DFT results

Task: estimate the r2SCAN+SOC result for the (10-10) facet of hexagonal SrLaIn (P63/mmc) (9.7 Å thick).
Answer: surface energy per unit area 1.04 J m-2

Q: What does r2SCAN give for the (10-10) surface of Zr3Ti3Ge2Si (P-62m) (18.2 Å film)?
A: The calculated band gap is 0.00 eV.